Simulation summary

crystal; symmetry; theory; lattice parameter a [Å]; lattice parameter b [Å]; c-axis lattice parameter [Å]; density [g/cm3]; nearest-neighbor distance averaged over all atoms [Å]; shortest bond length from O to its first coordination sphere [Å]
TiWO5; Amm2; PBEsol; 3.760; 3.801; 12.67; 5.715; 1.883; 1.815